Simulation summary

- InLaO in P4/nmm, #129: AM05 electronic density of states near the Fermi level (within about 0.4 eV) 0.449 states/eV per atom
- NiAs-type NbS, antimony at the niobium position (Sb_Nb), substitution level 1/24: HISS electronic density of states near the Fermi level (within about 0.4 eV) 0.456 states/eV per atom
- AlMgY in P31m, #157, gallium at the aluminum position (Ga_Al) (next to 3 Mg and 6 Y), substitution level 1/9: revTPSS electronic density of states near the Fermi level (within about 0.4 eV) 0.384 states/eV per atom
- Mo2NiRh in Pmmm, #47: GGA-PBEsol electronic density of states near the Fermi level (within about 0.4 eV) 0.808 states/eV per atom
- β1-AlCu3 in Fm-3m, #225, antimony at the aluminum position (Sb_Al), substitution level 1/8: r²SCAN electronic density of states near the Fermi level (within about 0.4 eV) 0.263 states/eV per atom
- GeNiPd in P4/nmm, #129, neutral germanium antisite on the palladium site (Ge_Pd), supercell of 24 atoms: HSE electronic density of states near the Fermi level (within about 0.4 eV) 0.263 states/eV per atom
- Pd3SSeTe4 in Cm, #8: HSEsol electronic density of states near the Fermi level (within about 0.4 eV) 0.356 states/eV per atom
- CuO in P4_2/mmc, #131, lead at the copper position (Pb_Cu), substitution level 1/16: HISS (remark: doubtful: the cells may differ in a second way, such as a distortion that only some of them made, so their differences needn't come from the stated change) electronic density of states near the Fermi level (within about 0.4 eV) 0.155 states/eV per atom
- IrPd3 in I4/mmm, #139: r²SCAN electronic density of states near the Fermi level (within about 0.4 eV) 1.379 states/eV per atom
- Ca6FeN5 in P6_3/mcm, #193: LDA electronic density of states near the Fermi level (within about 0.4 eV) 0.247 states/eV per atom, spin polarization near the Fermi level 60.46 %, maximum site-projected spin moment 2.217 μ_B
- Cu3Nb12Pb in Fm-3, #202: GGA-PBEsol electronic density of states near the Fermi level (within about 0.4 eV) 1.213 states/eV per atom, energy relative to the composition-weighted average of Nb3Cu and Nb3Pb in their Pm-3n forms 30.59 meV per atom
- ordered CaMg0.5Zn0.5Bi2 in C2, #5, gold at the zinc position (Au_Zn), substitution level 1/4: optPBE-vdW electronic density of states near the Fermi level (within about 0.4 eV) 0.234 states/eV per atom
- CuLaPdSb2 in Cmme, #67: HSE electronic density of states near the Fermi level (within about 0.4 eV) 0.305 states/eV per atom
- parkerite-type Bi2Ni3Se2, platinum at the nickel position (Pt_Ni) (site 1 of 3), substitution level 1/12: HSE electronic density of states near the Fermi level (within about 0.4 eV) 0.232 states/eV per atom
- Ca3Pd2Au7 in C2/m, Sr substituting for Ca (20-fold site), 1 in 9: HSE electronic density of states near the Fermi level (within about 0.4 eV) 0.297 states/eV per atom
- Ga3Rh4SnSr2 in P-4m2, #115: optB88-vdW electronic density of states near the Fermi level (within about 0.4 eV) 0.465 states/eV per atom
- Al3CuPt2 in P-4m2, #115: GGA-PBEsol electronic density of states near the Fermi level (within about 0.4 eV) 0.389 states/eV per atom
- Al2Pd in Pnma, #62, germanium at the aluminum position (Ge_Al) (10-fold site), substitution level 1/16: HISS electronic density of states near the Fermi level (within about 0.4 eV) 0.181 states/eV per atom
- ordered FeS0.5Se0.5 in P4mm, #99: vdW-DF3-opt2 (remark: doubtful) electronic density of states near the Fermi level (within about 0.4 eV) 0.696 states/eV per atom
- Sr4Ga3Ge in Pmm2, neutral O interstitial, 32-atom cell: r2SCAN+D3(BJ) electronic density of states near the Fermi level (within about 0.4 eV) 0.541 states/eV per atom
- CoPdNi2 in P-6m2, Fe substituting for Pd, 1 in 9: GGA-PBEsol electronic density of states near the Fermi level (within about 0.4 eV) 1.169 states/eV per atom, spin polarization near the Fermi level -65.13 %, maximum site-projected spin moment 2.958 μ_B
- C3Hf2Nb in I4/mmm, #139, neutral niobium antisite on the hafnium site (Nb_Hf), supercell of 30 atoms: mBEEF electronic density of states near the Fermi level (within about 0.4 eV) 0.248 states/eV per atom
- CaGa3InTi2 in Fmm2, #42: GGA-PBEsol electronic density of states near the Fermi level (within about 0.4 eV) 0.762 states/eV per atom, polycrystalline shear modulus in the Voigt-Reuss-Hill approximation 49.72 GPa, Hill Young's modulus EH 125.0 GPa, ω_max(Γ) of the simulation cell 263.2 cm-1, energy relative to the composition-weighted average of CaTi2Ga4 and CaTi2In4 in their I4/mmm forms 20.04 meV per atom, Poisson's ratio from the Hill-averaged bulk and shear moduli 0.257
- In7Mg in Fm-3m, #225: GGA-PBEsol (remark: doubtful) electronic density of states near the Fermi level (within about 0.4 eV) 0.513 states/eV per atom